DFT results

* GdGaO3 (space group R3c): r2SCAN (remark: doubtful: the cell and its end members may not have kept one structure) energy of mixing from Ga2O3 and Gd2O3 in the R-3c structure -29.91 meV/atom